Computed values

1. TiCo₄Ge₃ (I4/mmm, no. 139): DFT (r2SCAN) total magnetic moment per atom 0.48 μB/atom
2. VGaF₆ (R3̄, no. 148): WC total magnetic moment per atom 0.25 μB/atom
3. CaCoSn (P4/nmm): hybrid DFT (HSE06) total magnetic moment per atom 0.63 μB/atom
4. ScIrCo₄ (F4̄3m, no. 216): DFT (r2SCAN) total magnetic moment per atom 1.23 μB/atom
5. Co₂RhAl (P4/mmm, no. 123): r2SCAN-L total magnetic moment per atom 0.91 μB/atom
6. ZrV₂S₅Se (Cm, no. 8): rVV10 total magnetic moment per atom 0.23 μB/atom
7. LuDyO₄ (Cm, no. 8): HSE12s total magnetic moment per atom 0.83 μB/atom
8. ZrFe4Au (F-43m), -1.5% biaxial strain in the (001) plane: DFT (PBEsol) total magnetic moment per atom 1.23 μB/atom